AuCuFe2Bi2 (space group P-4m2) was studied in PBE, where its density of states N(E) averaged over approximately EF ± 0.2 eV equals 0.898 states/eV per atom, its near-EF spin polarization equals -53.18 % and its maximum atom-resolved spin moment equals 2.544 μ_B.
Within revTPSS, molybdenum tetraboride (MoB4) (space group Immm) is found to have a density of states N(E) averaged over approximately EF ± 0.2 eV of 0.081 states/eV per atom.
SnGe7 (space group Cm) (+2% biaxial strain in the (001) plane, other dimensions held) was studied in PBEsol, where its density of states N(E) averaged over approximately EF ± 0.2 eV equals 0.049 states/eV per atom, its strain energy Es equals 8.106 meV per atom and its mean biaxial stress (tension positive) equals 2.736 GPa.
Within PBE, Mg6As3Bi (space group R-3m) (-1.5% biaxial strain in the (0001) plane) is found to have a density of states N(E) averaged over approximately EF ± 0.2 eV of 0.092 states/eV per atom.
Within PW91, hexagonal close-packed ruthenium (-0.8% biaxial strain in the (10-10) plane) is found to have a density of states N(E) averaged over approximately EF ± 0.2 eV of 0.813 states/eV per atom, a mean Fermi speed of 6.741 10⁵ m/s, a strain energy Es of 3.509 meV per atom and a mean biaxial stress (tension positive) of -5.458 GPa.
SrCu2Sb2 (space group P4/nmm) (-0.5% biaxial strain in the (001) plane) was studied in r²SCAN, where its density of states N(E) averaged over approximately EF ± 0.2 eV equals 0.285 states/eV per atom, its strain energy Es equals 0.460 meV per atom and its mean biaxial stress (tension positive) equals -0.578 GPa.
Within LAK, ZrHfCN (space group Cm) (+3% biaxial strain in the (010) plane, other dimensions held) is found to have a density of states N(E) averaged over approximately EF ± 0.2 eV of 0.242 states/eV per atom.
Within optB88-vdW, Zr3Nb3C4 (space group P3m1) (remark: doubtful) is found to have a density of states N(E) averaged over approximately EF ± 0.2 eV of 0.598 states/eV per atom.